DFT results

With r2SCAN+rVV10, we obtain for MgTiIn2 (space group P4/mmm, No. 123) a bulk modulus B of 75 GPa.
With r²SCAN, we obtain for BaPb3 (space group R-3m, No. 166) a magnetic moment of 0.00 μ_B/atom.
With r²SCAN, we obtain for YInN2 (space group Pna21) a density of 5.76 g/cm3, an energy above the convex hull of competing phases of 121 meV atom⁻¹ and a cohesive energy E_c of 4.93 eV per atom.
Calculations on Sc2Zr (space group C2/m, No. 12) with r2SCAN, from the optical spectrum yield a free-carrier plasma frequency ω_p of 2.52 eV.
Calculations on Y3Ag (space group Pnma, No. 62) with r²SCAN yield a cell volume per atom of 29.1 Å3/atom.
With a fit to the RPA's screening (on r2SCAN's bands), we obtain for YMoN3 (space group C2/c, No. 15) an inverse screening length of 1.35 Å⁻¹.
With HSE06, we obtain for AlGeO3 (space group P-31m) a theoretical minimum vertical gap between the valence and conduction bands of 5.04 eV, a theoretical band gap with SOC of 5.04 eV, a density of 4.21 g/cm3 and an energy above the convex hull of competing phases of 6 meV atom⁻¹.
Calculations on SrSnGeO5 (space group C2/c, No. 15) with r2SCANh yield a theoretical minimum vertical gap between the valence and conduction bands of 4.31 eV, a theoretical band gap with SOC of 4.24 eV, a density of 5.54 g/cm3 and an energy above the convex hull of competing phases of -22 meV atom⁻¹.
With r²SCAN, we obtain for the (11-1) surface of Y2OS2 (space group P21/c) a specific surface energy of 0.88 J/m^2.
Calculations on Ca10Sb4O3 (space group I4/mmm) with r2SCAN+rVV10 yield a density of 3.93 g/cm3, an energy above the convex hull of competing phases of 76 meV atom⁻¹, a cohesive energy E_c of 4.32 eV per atom and a N(E_F) of 0.36 per eV per atom.
Calculations on Mg2Pt (space group I4/mcm, No. 140) with r²SCAN yield a density of 7.20 g/cm3, an energy above the convex hull of competing phases of -8 meV atom⁻¹, a cohesive energy E_c of 3.77 eV per atom and a N(E_F) of 0.23 per eV per atom.
With HSE06, we obtain for BaBe2N2 (space group I4/mcm, No. 140) a theoretical energy band gap of 2.32 eV.
Calculations on InAlSe2 (space group I4/mcm, No. 140) with HSE06 yield a frequency of the highest optical mode at Γ calculated with the HSE06 hybrid functional, neglecting LO–TO splitting of 441 cm^-1.
Calculations on CaNi2Ge2 (space group I4/mmm) with a learned potential, quasi-harmonic to first order, on a structure that the potential relaxed and DFT didn't yield a direction-averaged linear CTE at room temperature (MLIP) of 14.3 ppm/°C, a Grüneisen γ (300 K, ML potential) of 1.69, a thermal pressure coefficient at room temperature from a machine-learning potential of 4.00 MPa/K, an α_a(300 K) from a machine-learned interatomic potential of 22.1 ppm/°C, a coefficient of thermal expansion in the b direction at room temperature calculated with a machine learning interatomic potential of 22.1 ppm/°C and a thermal expansion coefficient along the c axis at room temperature from a machine-learned potential of -1.1 ppm/°C.
Calculations on ScHfN (space group P3m1, No. 156) with PBEsol yield a bulk modulus B of 133 GPa.
With r²SCAN, we obtain for the (100) surface of MoPd3 (space group Pmmn) a specific surface energy of 1.93 J/m^2.